Simulation summary

A C atom (in a molecule with no bond to the surface; bonded to H, N and C; one of 2 alike) of intact adsorbed pyrrole on amorphous Al2O3 with 7.2 OH groups/nm² (adsorbate coverage of 0.90 per nm²) was studied in r2SCAN on r2SCAN+rVV10 geometries (remark: one small patch, and a learned potential made the glass; the surface is metastable, as it has a lower form; a bond of the surface opens), where its ground-state Bader charge of C equals 0.35 e, its net Bader charge of the core-ionized carbon atom, core-hole charge included equals -0.77 e, its adsorbate's uptake of Bader electrons in response to core ionisation (overstates the charge transfer) equals 0.09 and its range of initial-state C 1s core-level shifts among like atoms (max − min) equals 0.15 eV.

Within r2SCAN on r2SCAN+rVV10 geometries, a C atom (bonded to 2 H and 2 C; one of 2 alike) of intact adsorbed tricarbonyl(1,3-cyclohexadiene)ruthenium on pristine molybdenum (110) substrate (adsorbate coverage of 0.89 per nm²) (remark: a charge-transfer final state, so the main line may lie higher) is found to have a net Bader charge of the core-ionized carbon atom, core-hole charge included of -1.06 e and an adsorbate's uptake of Bader electrons in response to core ionisation (overstates the charge transfer) of 0.72.

Within r2SCAN on r2SCAN+rVV10 geometries, a C atom (in a molecule with no bond to the surface; bonded to H, 2 C and Ru; one of 10 alike) of intact adsorbed RuCp2 on amorphous SiO2 with 4.1 OH groups/nm² (adsorbate coverage of 0.69 per nm²) (remark: one small patch, and a learned potential made the glass; the surface is metastable, as it has a lower form) is found to have a ground-state Bader charge of C of -0.10 e, a net Bader charge of the core-ionized carbon atom, core-hole charge included of -1.19 e, an adsorbate's uptake of Bader electrons in response to core ionisation (overstates the charge transfer) of 0.06 and a range of initial-state C 1s core-level shifts among like atoms (max − min) of 0.14 eV.

Within r2SCAN on r2SCAN+rVV10 geometries, a C atom (in C4F5; bonded to 2 F and C) of reacted hexafluorobutadiene (split into C4F5 (on Hf and O) and F (on Hf)) on bare (-111) surface of monoclinic HfO2 (adsorbate coverage of 0.76 per nm²) (remark: other products may be lower; less sure, as electrons probably drifted into a level that the hole pulls down) is found to have a net Bader charge of the core-ionized carbon atom, core-hole charge included of 0.28 e and an adsorbate's uptake of Bader electrons in response to core ionisation (overstates the charge transfer) of 0.20.